Simulation summary

PET-OMat-S (machine-learned potential) run on Li2AsPSe4 (space group Cm) finished: ΔH_mix relative to LiAsSe₂ (C2/m) and LiPSe₂ (C2/m) = 7.640 meV/atom